## trigonal AlAuHf (P31m), neutral V_{Hf} center, 27 atoms per supercell
r²SCAN results
N(E) within ~0.4 eV of E_F: 0.391 states/eV per atom

## MgZr4Cu (P4/mmm), neutral Cu vacancy, 24-atom cell
HSEsol results
N(E) within ~0.4 eV of E_F: 0.610 states/eV per atom

## rhombohedral CuRu3Ta2Ti2 (R3m)
r2SCAN+D3(BJ)-ATM results
N(E) within ~0.4 eV of E_F: 0.630 states/eV per atom

## monoclinic Au6GaMg5 (C2/m)
r²SCAN results
remark: doubtful
N(E) within ~0.4 eV of E_F: 0.312 states/eV per atom

## triclinic Cu2Zn10Zr (P-1), Mg_{Zn} center (10-fold site), 1-in-20 replacement
HSE06 results
N(E) within ~0.4 eV of E_F: 0.245 states/eV per atom

## TiAl2 (I41/amd), Ge substituting for Al (next to 6 Al and 6 Ti), 1 in 16
mBEEF results
N(E) within ~0.4 eV of E_F: 0.445 states/eV per atom

## trigonal Cu2Li14O9 (P-3)
PBEsol results
N(E) within ~0.4 eV of E_F: 0.389 states/eV per atom
degree of spin polarisation around E_F: -63.64 %
highest spin moment of any atom: 0.524 μ_B

## β1-Ni3Si, In_{Ni} center, 1-in-24 replacement
r2SCAN+rVV10 results
N(E) within ~0.4 eV of E_F: 0.492 states/eV per atom